Computed values

DFT (PBEsol) gives TaV3Pd4 [Fmm2] a density of states within about 0.4 eV of the Fermi energy of 0.899 states/eV per atom.
DFT (PBEsol) gives Al₆Cu₂MoNb₃ [P3m1, No. 156] a density of states within about 0.4 eV of the Fermi energy of 0.351 states/eV per atom.
HSE06+D3(BJ) predicts that NbS₅Te₃W₃ [P3m1, No. 156] ((0001) in-plane biaxial strain of +1.5%) has a density of states within about 0.4 eV of the Fermi energy of 0.195 states/eV per atom.
HSE12s predicts that B₂Mn₅ [C2/c, No. 15] (remark: doubtful: the result may owe much to the strain of another method's geometry) has a density of states within about 0.4 eV of the Fermi energy of 0.332 states/eV per atom, a spin polarization P close to the Fermi level of -31.33 % and a highest spin moment of any atom of 3.416 μ_B.
r2SCAN meta-GGA predicts that Ca₂NiO₄ [I4/mmm, No. 139] (without spin polarization) has a density of states within about 0.4 eV of the Fermi energy of 0.742 states/eV per atom and a ΔE relative to the ferromagnetic (FM) start of 15.22 meV per Ni atom.
DFT (PBEsol) predicts that Ru6Al5Sn [Cmmm] has a density of states within about 0.4 eV of the Fermi energy of 0.708 states/eV per atom.
optB88-vdW gives Ni₂ScY₅Zn₄ [C2/m, No. 12] ((001) in-plane biaxial strain of +2%) a density of states within about 0.4 eV of the Fermi energy of 0.749 states/eV per atom.
MS1 predicts that BGa₅P₄Sb₂ [P3m1, No. 156] has a density of states within about 0.4 eV of the Fermi energy of 0.111 states/eV per atom.
HSE06 hybrid DFT gives In₂Ir [Fddd, No. 70] (uniaxial strain ε = -0.75% along [100]) a density of states within about 0.4 eV of the Fermi energy of 0.395 states/eV per atom, a strain energy of 0.532 meV per atom and a stress along the uniaxial loading direction (positive for tension) of -1.070 GPa.
DFT (PBEsol) predicts that N₆TaTiZr₄ [Amm2, No. 38] ((100) in-plane biaxial strain of +2%) has a density of states within about 0.4 eV of the Fermi energy of 0.320 states/eV per atom, a strain energy of 15.76 meV per atom and a mean in-plane normal stress in the tension-positive convention of 11.27 GPa.
r²SCAN+rVV10 gives Y4RuNi3 [I4/mmm] (I4/mmm order with 50% unlike pairs) a density of states within about 0.4 eV of the Fermi energy of 0.586 states/eV per atom and a configurational energy (P4/mmm ordering taken as zero) of 8.462 meV per atom.
SCAN gives AlGaOSc₆ [I4̄m2, No. 119] a density of states within about 0.4 eV of the Fermi energy of 0.963 states/eV per atom.
GFN1-xTB (tight binding) predicts that C₄MoSi₃ [Fmm2, No. 42] (Amm2-type ordering) has a density of states within about 0.4 eV of the Fermi energy of 0.691 states/eV per atom and a configurational energy (Pmm2 ordering taken as zero) of 144.2 meV per atom.
GFN1-xTB (tight binding) predicts that As₃B₆InN₄ [Imm2, No. 44] ((010) in-plane biaxial strain of -2.4%) has a density of states within about 0.4 eV of the Fermi energy of 0.068 states/eV per atom.
rMS-RPBEl predicts that NbPt₃S₄Se₄ [P3m1, No. 156] (under 1 GPa) has a density of states within about 0.4 eV of the Fermi energy of 0.273 states/eV per atom.
OFR2 predicts that As₃B₅Ga₃N₅ [P3m1, No. 156] has a density of states within about 0.4 eV of the Fermi energy of 0.278 states/eV per atom.
HSE06 hybrid DFT gives GeNi₃S₄ [Fmm2, No. 42] a density of states within about 0.4 eV of the Fermi energy of 0.555 states/eV per atom.
r2SCAN meta-GGA predicts that Ta5NbMo6 [Immm] (-4.5% biaxial strain in the (100) plane) has a density of states within about 0.4 eV of the Fermi energy of 0.636 states/eV per atom, a strain energy of 83.26 meV per atom and a mean in-plane normal stress in the tension-positive convention of -19.93 GPa.
r²SCAN+SOC gives ZrRuSi [Pnma] a density of states within about 0.4 eV of the Fermi energy of 0.434 states/eV per atom.
PBEsol+SOC gives HoPo [I4/mmm, No. 139] ((001) in-plane biaxial strain of +3%) a density of states within about 0.4 eV of the Fermi energy of 2.413 states/eV per atom, a highest spin moment of any atom of 3.172 μ_B and a maximum magnitude of the site-projected orbital moment of 3.818 μ_B.
HSE06 hybrid DFT predicts that Bi₄Cd₃Cu₄Pb [P4̄3m, No. 215] has a density of states within about 0.4 eV of the Fermi energy of 0.266 states/eV per atom.
DFT (PBEsol) gives NiPdPtSi₃Zr₃ [P6̄2m, No. 189] a density of states within about 0.4 eV of the Fermi energy of 0.568 states/eV per atom.
HSE06 hybrid DFT predicts that MoNbSeTe₃ [P6̄m2, No. 187] (uniaxial strain ε = -2.25% along [11̄00]) has a density of states within about 0.4 eV of the Fermi energy of 0.439 states/eV per atom.
vdW-DF3-opt2 predicts that BaS₆Ta₄ [P4/mmm, No. 123] has a density of states within about 0.4 eV of the Fermi energy of 0.319 states/eV per atom.